formula & space group & case & functional & result \\
\hline
rhombohedral calcium magnesium selenide CaMgSe$_2$ & R$\bar{3}$m & - & r²SCAN & Pugh's ratio B/G 1.57; longitudinal sound velocity v$_L$ 5.22 km s⁻¹; shear-wave speed c$_s$ 3.07 km s⁻¹; Debye-averaged speed of sound 3.40 km s⁻¹; Debye characteristic temperature 355 K; minimal lattice thermal conductivity (k$_{min}$) 0.78 W m-1 K-1 \\
hexagonal zirconium zinc germanide Zr$_5$ZnGe$_3$ & P6$_3$/mcm & - & r²SCAN & volume 19 Å³ per atom \\
tetragonal calcium gold zinc germanide Ca$_2$AuZn$_4$Ge$_3$ & P$\bar{4}$m2 & - & r²SCAN & unscreened intraband plasma energy 4.62 eV; smallest principal Drude plasma energy ħω_p 2.61 eV; energy of the lowest plasmon mode 13.73 eV; fraction of incident sunlight absorbed by an opaque specimen 45 %; VLT (10 nm film) 24 %; width of the hyperbolic frequency range 0.04 eV \\
orthorhombic ruthenium zinc silicide Ru$_6$ZnSi$_5$ & Immm & - & r²SCAN & ρλ along the worst axis 15.3 ×10⁻¹⁶ Ω m² \\
orthorhombic cesium copper neptunium sulfide CsCuNpS$_3$ & Cmcm & - & r²SCAN+rVV10 & Bader volume averaged over Cs sites 35.9 Å3; Bader volume averaged over Cu sites 13.4 Å3; Bader volume averaged over Np sites 18.8 Å3; Bader volume averaged over S sites 29.1 Å3 \\
trigonal intermetallic YScAg$_2$Sn$_2$ & P3m1 & 119Sn Mössbauer effect & r²SCAN & average isomer shift relative to CaSnO$_3$ or SnO$_2$ 1.68 mm/s \\
calcium silver nitride Ca₂AgN & No. 160 & - & r²SCAN & ρλ along the worst axis 242 ×10⁻¹⁶ Ω m² \\
monoclinic sodium silver palladium chloride NaAg$_2$PdCl$_8$ & P2/m & - & r²SCAN & volume 24 Å³ per atom \\
tetragonal intermetallic ScTi$_2$Ir$_3$ & P4/mmm & - & r²SCAN & ΔH$_f$ -1.0 eV/atom \\
rhombohedral calcium nickel manganese oxide Ca$_3$NiMnO$_6$ & R$\bar{3}$c & - & r²SCAN+U & main component V$_{zz}$ of the EFG tensor at Ca -1.90 ×10²¹ V/m²; η$_Q$(Ca) 0.28; magnitude of the Ca quadrupole coupling constant 1.88 MHz; highest Ca NQR frequency 0.399 MHz; main component V$_{zz}$ of the EFG tensor at Ni 4.64 ×10²¹ V/m²; η$_Q$(Ni) 0.00 \\
Y4CuTeSe2 & P2/m & - & r²SCAN+rVV10 & reflectance at a wavelength of 450 nm 24 %; reflectance at a wavelength of 550 nm 30 %; reflectance at a wavelength of 633 nm 39 %; reflectance at a wavelength of 650 nm 40 % \\
rhombohedral intermetallic Mg$_6$RuZn$_{12}$ & R$\bar{3}$ & 99Ru Mössbauer effect & r²SCAN & δ(Ru) relative to metallic Ru -0.43 mm/s; Mössbauer quadrupole coupling of ruthenium -0.37 mm/s; main component V$_{zz}$ of the EFG tensor at Ru -4.78 ×10²¹ V/m²; η$_Q$(Ru) 0.00 \\
tetragonal CoBa$_2$Si$_2$O$_7$ & P$\bar{4}$2$_1$m & - & HSE & calculated smallest direct gap 4.80 eV \\
orthorhombic intermetallic Ag$_2$Au$_4$Zn & Cmmm & - & r²SCAN & ε$_2$ at 0.5 eV excluding the intraband (Drude) term 69; ε$_2$ at 0.75 eV excluding the intraband (Drude) term 44; ε$_2$ at 1 eV excluding the intraband (Drude) term 26; ε$_2$ at 1.25 eV excluding the intraband (Drude) term 16; ε$_2$ at 1.5 eV excluding the intraband (Drude) term 13; ε$_2$ at 2 eV excluding the intraband (Drude) term 3.9 \\
monoclinic intermetallic VCo$_2$Pt$_8$ & C2/m & - & r²SCAN & ΔH$_f$ -0.2 eV/atom \\
orthorhombic magnesium gallium fluoride MgGaF$_5$ & Immm & - & r²SCAN & Pugh's ratio B/G 2.93; longitudinal sound velocity v$_L$ 6.38 km s⁻¹; shear-wave speed c$_s$ 3.09 km s⁻¹; Debye-averaged speed of sound 3.47 km s⁻¹; Debye characteristic temperature 449 K; minimal lattice thermal conductivity (k$_{min}$) 1.3 W m-1 K-1 \\